According to DFT-HSE06, Ga4AlAs5 (space group I-4) (remark: doubtful: it includes the strain energy of another functional's geometry) has a heat of formation of -0.50 eV atom⁻¹.
At the HSE06+D3(BJ) level, HfZrTiS6 (space group #149) shows a lowest zone-center optical phonon frequency (negative if imaginary) of 60.82 cm⁻¹.